Calculated properties

1. Sc4AsS4 (I4/m), Ga-for-As substitution (Ga_{As}), 1 in every 4 substituted: DFT-PBEsol ΔE_sub 2.1 eV
2. (11-20)-oriented Hf2CN4 surface (P-3m1), 7.0 Å thick film: optB88-vdW computed band gap Eg 2.1 eV
3. AgAlSiTe4 (I-4): MACE-MPA-0 (machine-learned potential) Voigt–Reuss–Hill shear modulus 14.14 GPa, Hill Young's modulus EH 36.31 GPa, C11 40.32 GPa, C12 18.08 GPa, C13 24.02 GPa, C33 39.61 GPa
4. Ni3Ti-type TiPd3, As-for-Ti substitution (As_{Ti}) (site 2 of 2), with 25% arsenic: DFT (LDA) D(E) averaged from about 0.4 eV below to about 0.4 eV above EF 0.544 states/eV per atom
5. In2Au2Sn (P-3m1), Cu substituting for Au, 1 in 12: DFT (r2SCAN) lattice parameter along the a axis 4.545 angstrom, lattice parameter c 6.571 angstrom, average bond length at the dopant site (7 nearest neighbors) 2.776 angstrom, atomic volume change ΔΩ/Ω0 -1.230 %
6. Sr4Ga3Ge (Pmm2), neutral O interstitial, 32-atom cell, from the pure elements: hybrid DFT (HSE06) (remark: doubtful: it includes the strain energy of another functional's geometry) E_form -4.3 eV
7. (100)-oriented ThCr2Si2-type RbCo2Se2 surface, 7.6 Å thick film: r2SCAN+rVV10 γ_surf 0.6 J/m^2
8. ScTiNi2 (P4/mmm), Pt-for-Ni substitution (Pt_{Ni}), with 12.5% platinum: OFR2 D(E) averaged from about 0.4 eV below to about 0.4 eV above EF 0.903 states/eV per atom
9. Au3Zn (P-6m2): DFT-PBEsol C13 134.1 GPa, C33 236.7 GPa, C44 36.39 GPa, isotropic Poisson ratio (VRH) 0.416, polycrystalline longitudinal sound velocity 3.398 km s⁻¹, isotropic aggregate VS 1.287 km s⁻¹
10. Zr4GaSb (P4/mcc), neutral vacant Ga site (Va_{Ga}), 24-atom cell, chemical potentials of the pure elements: hybrid DFT (HSE06) (remark: doubtful: it includes the strain energy of another functional's geometry) E_form 3.2 eV
11. ordered Zr0.75Ti0.25Te2 (C2/m): PBEsol+DMFT largest local d moment surviving at long times in the paramagnet 0.130 Bohr magnetons, largest equal-time local magnetic moment of any d shell 1.529 Bohr magnetons
12. (110)-oriented Sc5ZrAu4 surface (P4/mmm), 9.4 Å thick film: HISS computed band gap Eg 0.0 eV
13. V3Se4 (C2/m): HSEsol (remark: not the ground state) D(E) averaged from about 0.2 eV below to about 0.2 eV above EF 0.139 states/eV per atom, spin polarization near the Fermi level 20.04 %, maximum local spin moment 2.093 Bohr magnetons
14. LuWO4 (C2/c): WC D(E) averaged from about 0.4 eV below to about 0.4 eV above EF 0.482 states/eV per atom
15. VWFe2, slab model of the (110) surface, approximately 8 Å thick, with Ru on the outermost Fe sites: WC vacuum work function 4.7 eV
16. BaSrSn3O8 (Cm): AM05 (remark: doubtful: it includes the strain energy of another functional's geometry) E_mix (ref. Ba2Sn3O8 and Sr2Sn3O8, both C2/m) 7.706 meV/atom